First-principles data

an O vacancy with added 2 H near the interface of amorphous Al2O3 on amorphous In3GaZn2O8, 5.2 Å into the amorphous Al2O3 from interface 1 | DFT (r2SCAN) (remark: one site in one model; the passivant doesn't stay bonded at the defect; the same calculation in HSE06 missed its lab check) | ε(+4/+2) − E_VBM, a-In3GaZn2O8: 0.79 eV
O vacancy near the amorphous HfO2/amorphous In3GaZn2O8 interface, 4.4 Å into the amorphous HfO2 from interface 1, at a site bonded to 3 Hf | HISS (remark: one site in one model; one charge is only metastable; the defect moves or rebonds away from this site; not converged with the cell's size; a lower structure may be missing; the same calculation in HSE06 missed its lab check) | ε(+2/+1) − E_VBM, a-In3GaZn2O8: 6.01 eV | ε(+2/0) − E_VBM, a-In3GaZn2O8: 4.82 eV